According to harmonic transition-state theory on RPBE//rev-vdW-DF2, the reaction MoCp(CO)2* → MoCp(CO)* + CO* on Mo(111) (remark: the saddle has no imaginary mode on a rigid slab) has a lg(k_fwd/s⁻¹) at 200 °C of 12.4, a lg(k_fwd/s⁻¹) at 300 °C of 12.6, a lg(k_fwd/s⁻¹) at 400 °C of 12.8 and a base-10 logarithm of the per-site reverse rate constant in s⁻¹ at 300 °C and unit coverages of 8.0. At the ωB97M-V//ωB97X-D3(BJ) level, the dissociation of ICN⁻ into CN⁻ and I in the gas phase (parent molecule: cyanogen iodide) (remark: not checked against measurements) shows a dissociation energy at 0 K of 0.95 eV.